DFT results

- amorphous SiO₂ slab bearing 4.1 OH per square nanometer of surface, band of the bend of OH bonded to Si (the highest in wavenumber of 3 such; one mode per cell) at the reacting site before the step O-H* + SiH3(NiPr2) → O-SiH3* + HNiPr2, A_cell = 1.5 nm²: DFT (PBEsol) (remark: such values missed their lab check in r2SCAN+rVV10; one small patch, and a learned potential made the glass) ν̃_harm 1118 1/cm
- otherwise hydrogen-terminated Si(110) surface, band of the bend of SiH bonded to three Si (6 modes per cell) at the reacting site before the step Cl* + H* → HCl(g) (at two bonded surface atoms (Si-Cl and Si-H)), A_cell = 1.3 nm²: rev-vdW-DF2 intensity-weighted mean harmonic frequency 606 1/cm
- HfO2 (Pca21), vacancy of O next to interstitial H, charge +1, at a 3-fold site of O, C1 symmetry, local vibrational mode: the 2nd highest of 3: RPBE at r2SCAN's lattice (remark: the H fills the vacancy) ν_harm 984 1/cm
- β-Si₃N₄(0001) surface terminated with 6.0 NH₂ and 6.0 NH per nm², gain peak (mostly the antisymmetric N-H stretch of weakly hydrogen-bonded NH2 bonded to Si) in the infrared difference spectrum (after less before, reacting groups only, field normal to the surface, 20 cm-1 line width) of the step N-H* + SiMe3Cl → N-SiMe2Cl* + CH4, A_cell = 1.5 nm²: r2SCAN+rVV10 (remark: such values missed their lab check in r2SCAN+rVV10; the product may have lower forms) ν̃_harm 3583 1/cm
- bare Ru(0001) surface, band of the symmetric Ru-O stretch of O bonded to C and three Ru (mixed with the skeletal bend at Ru bonded to O and 9 Ru; motion of the slab's own bonds; one mode per cell) at the reacting site before the step OMe* + H* → MeOH (earlier: MeOH dissociates at a bond to H), A_cell = 1.0 nm²: DFT (PBEsol) (remark: such values missed their lab check in r2SCAN+rVV10) ν̃_harm 341 1/cm
- gaseous CFCl, name: chlorofluoromethylene: ωB97X-D3(BJ) vibrational wavenumber in the harmonic approximation (mode 1 out of 3, lowest first) 463 1/cm, vibrational wavenumber in the harmonic approximation (mode 2 out of 3, lowest first) 783 1/cm, vibrational wavenumber in the harmonic approximation (mode 3 out of 3, lowest first) 1205 1/cm
- hydroxylated (0001) surface of α-Al₂O₃ at a bridging OH coverage of 15.3 nm⁻², band of the bend of OH bonded to two Al and Hf (the 3rd highest in wavenumber of 3 such; one mode per cell) at the reacting site after the step O-H* + O-HfCl3* → (O)2HfCl2* + HCl (earlier: HfCl4 binds at O-H and loses Cl as HCl), A_cell = 1.4 nm²: r2SCAN+rVV10 (remark: such values missed their lab check in r2SCAN+rVV10; the product may have lower forms) ν̃_harm 742 1/cm